Simulation summary

Q: What does BLYP give for the (110) surface of PdAg2F5 (space group C2/c) (9.6 Å film)?
A: The electron affinity (EA) is 5.21 eV.